First-principles data

r2SCAN+rVV10 gives Tl2PbHgCl4 (space group C2/m) a mean Bader basin volume V_Bader of Tl of 28.4 Å³, a mean Bader basin volume V_Bader of Pb of 23.9 Å³, a mean Bader basin volume V_Bader of Hg of 34.3 Å³ and a mean Bader basin volume V_Bader of Cl of 30.3 Å³.
r2SCAN meta-GGA predicts that CaCu₃O(PO₄)₃ (space group P2₁/m, #11) has a formation enthalpy of -1.81 eV/atom.
r2SCAN meta-GGA gives Ba2RhAg (space group Amm2) a reflectivity (450 nm) of 50 %, a reflectivity (550 nm) of 49 %, a reflectivity (633 nm) of 51 % and a reflectivity (650 nm) of 51 %.
r2SCAN meta-GGA predicts that LaZn₂Ge₂ (space group I4/mmm, #139) has a wavelength of the reflectance dip of 400 nm and a reflectivity at the bottom of the spectral dip of 56 %.